DFT results

Compound, Space group, Case, Functional, Remark, Result
elementary step MoOF2* + * → MoOF* + F* on Mo(110), -, -, rev-vdW-DF2, this method missed its lab check, forward activation barrier from the adsorbed reactant 0.49 eV
"Ag(111) slab, initially bare, with Cl surface coverage of 1.2 atoms per square nanometre", -, "reaction 1/2 Cl2(g) → Cl(surface), 0.86 nm^2 surface supercell", rev-vdW-DF2//r2SCAN+rVV10, r2SCAN+rVV10 missed its lab check, mean energy change of the reaction on going from zero to this coverage -1.65 eV
4H-carborundum, -, "boron–hydrogen complex (B_C–H_i), 4H polytype, charge -1, spin 1/2, on the quasi-cubic site of C, about Cs symmetry, nucleus: C with 4 Si at 1.87 to 1.89 Å, 3.44 Å from the atom with the most spin", DD-PBE0 on HSE06 geometries, this charge is never the stable one, carbon-13 contact hyperfine coupling 32.2 MHz; b(¹³C) (where A∥ = a + 2b) 2.15 MHz; Voronoi atomic spin population ρ 0.024 electrons
CH3CH2CHCH2/Ru(10-11), -, -, rev-vdW-DF2, -, "adsorption zero-point energy difference, adsorbed minus free state -0.06 eV; adsorbate net charge from Bader charge analysis -0.32 e; ΔΦ (after minus before adsorption) at one adsorbate per 0.93 nm² -0.82 eV; harmonic ν_max of the adsorbate 3035 cm-1"
gas-phase dissociation Se(SiMe3)Cl⁻ → Se(SiMe3)⁻ + Cl, -, -, ωB97M-V//ωB97X-D3(BJ), not checked against measurements, dissociation energy D_0 2.00 eV
the reaction HI* → H* + I* on Cu(111), -, -, r2SCAN+rVV10//rev-vdW-DF2, "the same calculation in rev-vdW-DF2 missed its lab check; the path may rise further; only an estimate, as no saddle converged", "forward activation barrier from the adsorbed reactant 0.01 eV; E_a,app (from the gas-phase reactant) -0.45 eV"
clean (110) surface of RuAl, -, "surface Ru atom (bonded to H, 6 Al and 4 Ru; 0.1 Å above the adsorbate-free surface's top heavy atom; one of 2 alike) beside reacted SiH3(NiPr2) (split into C6H15NSi (on Al and Ru) and 2 × H (on Ru)), surface coverage 1.00 nm⁻²", RPBE ΔSCF on r2SCAN+rVV10 geometries, "its lab check passed, but had no case like this; its calibration, in a metal, may not carry over; other products may be lower", "Ru 3d5/2 core-level binding energy (CLBE, Fermi-level reference, aligned to one measured peak) 278.69 eV"
Cu at the Σ5 (210)[001] symmetric tilt grain boundary in fcc Al, -, one solute atom per 0.89 nm², RPBE, only its sign in r2SCAN was checked against measurements, "solute-induced change in the work of separation per solute atom in the Rice-Wang model, lowest-energy site on either fracture surface (negative = embrittling) 0.27 eV"
"sphalerite-structure AlN:(Zn,Ti) with 8.33 at.% Zn and 8.33 at.% Ti relative to all cations", -, "zero stress, one Al40Zn4Ti4N48 special quasirandom structure (SQS)", HSE06 on r2SCAN+rVV10 geometries, not checked against measurements, "E_VBM − E_VBM(wurtzite), aligned at the anions 0.29 eV; E_CBM − E_CBM(wurtzite), aligned at the anions 0.08 eV"
gaseous HfCp(OH)3⁺, -, "doublet, cation of: (cyclopentadienyl)trihydroxohafnium", ωB97X-D3(BJ), -, smallest hafnium–carbon internuclear separation (central atom to ligand) 2.609 Å; longest Hf(center)–C(ligand) distance 2.706 Å; smallest hafnium–oxygen internuclear separation (central atom to ligand) 1.896 Å; longest Hf(center)–O(ligand) distance 1.905 Å; minimum Cp–Hf–O angle 104 °; ∠(Cp–Hf–O)_max 116 °
gas-phase dissociation EtCHO → C2H5 + HCO, -, parent molecule: propanal, CCSD(T)//ωB97X-D3(BJ), not checked against measurements, BDE at 0 K 3.53 eV
reaction SiO* → O* + Si* on Si-terminated hexagonal MoSi2(10-11), -, -, harmonic transition-state theory on rev-vdW-DF2, this method missed its lab check on barriers, "log10 of the forward rate constant in s⁻¹ at 200 °C 7.8; log10 of the forward rate constant in s⁻¹ at 300 °C 8.7; log10 of the forward rate constant in s⁻¹ at 400 °C 9.3; log10 of the reverse rate constant in s⁻¹ at 300 °C, per site at unit coverages 6.9; log10 of the reactive sticking probability at 300 °C 0.0"
amorphous HfO2 with an unpassivated surface, -, "etch step NF3(g) → 2 F (each on 1 Hf) + NF (on 1 O) (NF3 breaking its N-F bond), 1.19 nm^2 surface supercell", RPBE//r2SCAN+rVV10, not checked against measurements; one patch of a glass that a learned potential made, "reaction barrier with respect to the adsorbed reactant 0.09 eV; transition-state energy vs. reactants at infinite separation 0.24 eV; activation barrier in the reverse direction 4.23 eV; effective barrier, defined as the largest rise from any state to a later state 0.24 eV"
titanium monoaluminide, P4/mmm, "free-standing [100] nanowire (d = 0.85 nm), indices of the four-atom cell, 14 atoms per repeat, as Al7Ti7, 300 K, current along the wire", PBEsol on rescaled r2SCAN geometries, not checked against measurements; very sensitive to the Fermi level, ballistic Landauer conductance 1.44 G₀; area-normalized ballistic conductance 0.199 ×10¹⁵ S/m²; (G_bal/A)/(G_bal/A)_bulk 0.222; electrical conductivity normalized to the bulk value for the same constant relaxation time 0.104; majority-spin ballistic conductance fraction G_maj/(G_maj + G_min) 60 %
gas-phase reaction SiH(CH3)3 → Si(CH3)3 + H, -, -, a collision-limit estimate on PBE0-D3(BJ) with Lindemann falloff, not checked against measurements, log10 of the upper limit to the rate constant in s⁻¹ at 300 °C in 100 Pa of N2 -17.1
hexafluorobutadiene adsorbed on α-cristobalite SiO2(101) with 4.9 single silanols per nm², -, "coverage 0.61 per nm², intact", rev-vdW-DF2//r2SCAN+rVV10, the same calculation in r2SCAN+rVV10 missed its lab check, ΔE_ads (negative means binding) -0.42 eV